BeGeP$_{2}$ (space group #122) | r²SCAN | high-frequency dielectric constant: 9.57 | ε$_{ionic}$: 1.16 | refractive index: 3.09 | optical birefringence: 0.008 | reflectance R (hν < E$_{g}$): 0.261 | electronic contribution to the polarizability: 12.4 Å³ per formula unit
MgRhF$_{6}$ (space group #148) | PBEsol+U | high-frequency dielectric constant: 2.91 | ε$_{ionic}$: 2.64 | refractive index: 1.71 | optical birefringence: 0.048 | reflectance R (hν < E$_{g}$): 0.068 | electronic contribution to the polarizability: 9.28 Å³ per formula unit